Computed values

tetragonal O6 Re1 W1 (space group P4/mmm, no. 123) by MACE-MPA-0 (machine-learned potential) -> volume per atom 14.0 A^3/atom
HfSn2N4 (space group Pm) by PET-OMat-S (machine-learned potential) -> lowest Γ-point phonon frequency excluding acoustic modes (imaginary reported as negative) 57.68 cm-1
Pt1 S4 Sn1, nanosheet, biaxially strained in plane by +3.6% by GLLB-SC -> calculated smallest valence-to-conduction band gap at the same k-point 2.658 eV
La3Ti2RuO9 (space group P4/mmm), at 16 GPa by DFT (PBE) -> calculated VBM–CBM gap 0.00 eV
MgO (space group Fm-3m) by GW (G0W0@PBE) -> calculated VBM–CBM gap 7.16 eV; vs measured: band gap = 7.7 eV (direct, optical)
Hg2MgSTe2 (space group Imm2) by DFT (PBEsol) -> longest Hg bond length in the first coordination shell 2.808 Å
trigonal Mo1 S2 Se2 Ta1 (space group P3m1, no. 156) by optB88-vdW -> density of states N(E) averaged over approximately EF ± 0.2 eV 0.440 states/eV per atom
tetragonal Ge1 Si9 Ta1 W4 (space group I4mm, no. 107), (001) biaxial strain, ε∥ = +1%, ε⊥ = 0 by PET-OMAD-S (machine-learned potential) -> elastic strain energy 4.033 meV atom⁻¹, average in-plane stress (tensile positive) 4.605 GPa
orthorhombic Ni3 W4 (space group Fmm2, no. 42) by DFT (PBE) -> calculated VBM–CBM gap 0.00 eV
orthorhombic titanium monoaluminide (space group Pnma, no. 62) by DFT (PBEsol) -> ΔEf -0.39 eV/atom; vs measured: TiAl (δ): formation enthalpy = -73.9 kJ/mol
γ-Si3N4 (space group Fd-3m), -0.8% biaxial strain in the (110) plane by r²SCAN+D3(BJ) (remark: doubtful) -> mh* (harmonic average over directions) 0.687 m_0
trigonal B2 Ga1 N2 P1 (space group P3m1, no. 156), at a pressure of 5 GPa by DFT-LDA -> mh* (harmonic average over directions) 0.376 m_0
trigonal C1 Ge11 (space group P3m1, no. 156), (0001) plane strained biaxially by +0.8% by r2SCAN meta-GGA -> calculated VBM–CBM gap 0.00 eV
In2GaAlO6 (space group P-6m2), at 4 GPa by DFT-LDA (remark: doubtful) -> mh* (harmonic average over directions) 1.811 m_0
monoclinic Fe1 Te4 Ti1 (space group P2/m, no. 10), (100) plane strained biaxially by -2% by rVV10 -> longest Fe bond length in the first coordination shell 2.700 Å, εzz (z normal to the (100) plane) 2.593 %
hexagonal Ga2 In1 N3 (space group P63mc, no. 186), (0001) plane strained biaxially by -0.5% by HSE06@PBE -> calculated VBM–CBM gap 1.49 eV
bismuth trichloride, nanosheet, in-plane uniaxial ε = +1.6%, ⊥ shortest lattice translation, other dimensions kept constant by DFT-LDA -> elastic strain energy 0.370 meV atom⁻¹, uniaxial stress (tension positive) 0.141 N/m
cubic potassium metal (space group Im-3m, no. 229) by WC -> density of states N(E) averaged over approximately EF ± 0.2 eV 0.760 states/eV per atom, mean Fermi velocity ⟨vF⟩ 8.162 10⁵ m/s
tetragonal O6 Sn1 Sr2 Ti1 (space group P4/mmm, no. 123) by GW (G0W0@PBE) -> calculated smallest valence-to-conduction band gap at the same k-point 3.915 eV
tetragonal Fe1 Ga2 Te4 (space group P-42m, no. 111), at a pressure of 1.5 GPa by r²SCAN+rVV10 -> largest single-site spin moment (m_max) 3.285 Bohr magnetons
tetragonal Ga1 O3 Sc1 (space group I4/mcm, no. 140), at the lattice parameters of ScAlO3 by DFT (PBE) -> average nearest-neighbour interatomic distance 1.926 Å, mean distance between the gallium site and the 6 closest atoms 1.889 Å
Cd3ZnTe4 (space group Cm) by DFT-LDA -> mh* (harmonic average over directions) 0.175 m_0
monoclinic Ge2 O1 P1 Sb1 (space group Cm, no. 8), (100) plane strained biaxially by -0.75% by PET-OMat-S (machine-learned potential) -> volume per atom 23.5 A^3/atom
cubic ordered Hf0.25Zr0.75S2 (space group P-43m, no. 215) by SevenNet-0+D3(BJ) (machine-learned potential) -> volume per atom 20.1 A^3/atom